Simulation summary

Ba2Au in I4/mcm; PBEsol; lowest zone-center optical phonon frequency (negative if imaginary) 25.57 cm^-1
rhombohedral elemental bismuth, substitutional potassium atom (K_Bi), 1/32 substitution; HISS; average DOS within approximately ±0.4 eV of the Fermi level 0.244 states/eV per atom
Ba2CN2Br2 in C2/m; r2SCAN+SOC (remark: doubtful); hole eff. mass (directional harmonic avg.) 2.491 m_e
MgZn3C4N8 in R-3m; vdW-DF2; me* 0.55 m_e
InS in Pnnm, Rh substituting for S, 1 in 16; vdW-DF (remark: doubtful: it includes the strain energy of another functional's geometry); substitution energy E_sub 3.03 eV
Hf6In2S in Fm-3m, (111)-oriented surface, 21.0 Å thick; HISS; vacuum work function 4.00 eV
Mg2AgAlS4 in I-42m, (100)-oriented surface, 11.3 Å thick; PBEsol; γ_surf 0.89 J/m²
Ba2AuO2I in R-3m; MACE-MPA-0 (machine-learned potential); lowest zone-center optical phonon frequency (negative if imaginary) 36.04 cm^-1
Pb2Cd2SnSe5 in R-3m, (100)-oriented surface, 10.7 Å thick; HSE06; average nearest-neighbor distance ⟨dNN⟩ 2.712 angstrom; slab thickness d between the centres of the outermost atoms 10.84 angstrom; shortest nearest-neighbor distance 2.535 angstrom
NbWSi2C4 in P3m1, (11-20)-oriented surface, 7.8 Å thick; r2SCAN+SOC; average DOS within approximately ±0.2 eV of the Fermi level 0.223 states/eV per atom
Pb4SnSe2Te3 in C2/m, (010) surface, 6.7 Å film; r2SCAN; average nearest-neighbor distance ⟨dNN⟩ 2.929 angstrom; slab thickness d between the centres of the outermost atoms 4.631 angstrom; shortest nearest-neighbor distance 2.667 angstrom
CdHgZnTe3 in P3m1, substitutional indium impurity at the zinc site (In_Zn) (site 2 of 2), 1/8 substitution; r2SCAN+D4; calculated largest spacing between adjacent energy levels near the Fermi level 0.330 eV; calculated HOMO-LUMO energy gap ΔEHL 0.000 eV